Within DFT-PBE, Mn$_2$PtZn (space group P4/mmm, No. 123) is found to have a calculated density of 10.60 g cm⁻³, a mean nearest-neighbour distance of 2.664 angstrom, a length of lattice vector a of 3.195 angstrom, a length of lattice vector c of 5.683 angstrom and an average distance from the Pt site to its 14 nearest neighbors of 2.849 angstrom.
Within DFT-PBEsol, PdAuSn$_8$ (space group C222, No. 21) is found to have a volume of 24.6 Å^3/atom.
BiTe (space group R-3m, No. 166) was studied in PBE+D3(BJ) (remark: doubtful), where its ⟨v$_F$⟩ equals 11.25 10⁵ m/s.
Within DFT (LDA), tetragonal BaTiO$_3$ (space group P4mm, No. 99) is found to have a theoretical bandgap of 1.80 eV. Measurements on BaTiO3 (P4mm) find a band gap of 3.3 eV.
NaNbS$_3$ (space group R3c, No. 161) was studied in GW (G0W0 from PBE), where its theoretical direct gap E$_g$,dir equals 1.451 eV.
Ni2AsSb (space group P-6m2) was studied in DFT-PBE, where its bulk modulus B equals 122 GPa.
PbSnO$_3$ (space group Amm2, No. 38) was studied in PET-MAD-S 1.6 (machine-learned potential) (remark: without LO-TO splitting), where its ω$_{max}$(Γ) equals 649 cm-1.
HfTiO$_4$ (space group P-42$_1$m, No. 113) (+2.4% equibiaxial strain in (001), other strain components zero) was studied in DFT-PBEsol (remark: doubtful), where its E$_{strained}$ − E$_{unstrained}$ equals 17.04 meV atom⁻¹.
Within DFT-PBE, MgCd$_2$SSe$_2$ (space group Imm2, No. 44) is found to have a modulus of rigidity (Hill average) of 16.43 GPa and a Hill Young's modulus E$_H$ of 44.27 GPa.
PbSn (space group I-4m2, No. 119) was studied in DFT-PBE, where its length of lattice vector a equals 6.096 angstrom, its length of lattice vector c equals 3.299 angstrom, its calculated density equals 8.829 g cm⁻³ and its mean nearest-neighbour distance equals 3.158 angstrom.
In6N5P (space group Cm) was studied in DFT-HSE06, where its theoretical bandgap equals 0.00 eV.
CSi3 (space group P3m1) was studied in PET-OMAD-S (machine-learned potential), where its lowest zone-center optical phonon frequency (negative if imaginary) equals 169.9 cm-1.
Within GFN1-xTB (tight binding), CuAu-ordered Ga$_2$PAs is found to have an elastic stiffness constant C$_{44}$ of 42.31 GPa, a ν (Hill average) of 0.272, a Vickers hardness (empirical model) of 5.115 GPa, a polycrystalline longitudinal sound velocity of 4.960 km s⁻¹, a S-wave velocity of the polycrystalline material of 2.776 km s⁻¹ and a Debye temperature from elastic constants of 322.7 K.
Within DFT (LDA), WSiC2 (space group P3m1) (-0.5% uniaxial strain along [11-20]) is found to have a volume of 11.3 Å^3/atom.
Within DFT-PBE, SrC$_2$N$_2$S$_2$ (space group C2/c, No. 15) (remark: doubtful) is found to have a hole effective mass (harmonic mean over directions) of 1.587 m0.
Within DFT-r2SCAN, Cu$_2$ScAlO$_4$ (space group C2/m, No. 12) is found to have a theoretical bandgap of 2.29 eV.